First-principles data

Calculations on the band of the antisymmetric N-C stretch of CH3 bonded to N (mixed with the rock of CH3 bonded to N; one mode per cell) at the reacting site before the step O-Hf(C5H5)(NMe2)(OH)* + H2O → O-Hf(C5H5)(OH)2* + HNMe2 (earlier: HfCp(NMe2)3 binds at O-H and loses NMe2 as HNMe2, then H2O replaces the grafted group's NMe2 with OH, releasing HNMe2) on α-cristobalite SiO2(101) with a single-silanol density of 4.9 nm⁻² (supercell cross-section 1.6 nm²) with rev-vdW-DF2 yield an average length of the stretching bonds of 1.461 Å. With DFT (PBEsol), we obtain for the band of the symmetric N-H stretch of NH2 bonded to Si (2 modes per cell) at the reacting site before the step N-H* + Hf(NMe2)4 → N-Hf(NMe2)3* + HNMe2 on a-Si3N4 surface (4.3 NH2 nm⁻², 4.3 NH nm⁻²) (supercell cross-section 1.2 nm²) (remark: one small patch, and a learned potential made the glass) an average length of the stretching bonds of 1.023 Å. With DFT (PBEsol), we obtain for the band of the Si-Si stretch of SiH2 bonded to Cl and Si (mixed with the motion of the slab's own bonds; one mode per cell) at the reacting site after the step SiH2Cl2(g) → SiH2Cl* + Cl* (at two neighbouring top atoms (bare Si and bare Si)) on otherwise H-saturated Si(111) surface (supercell cross-section 1.2 nm²) (remark: the product may have lower forms) an average length of the stretching bonds of 2.354 Å. With r2SCAN+rVV10, we obtain for the band of the O-H stretch of OH bonded to two Hf and Mo (one mode per cell) at the reacting site before the step O-H* + O-MoO2Cl* → (O)2MoO2* + HCl (earlier: MoO2Cl2 binds at O-H and loses Cl as HCl) on hydroxylated (001)-oriented monoclinic HfO2 surface with 7.6 × 10¹⁴ bridging OH/cm² (supercell cross-section 1.1 nm²) an average length of the stretching bonds of 0.966 Å and a bond-projected interatomic force constant in Cartesian coordinates of 47.6 eV/Å².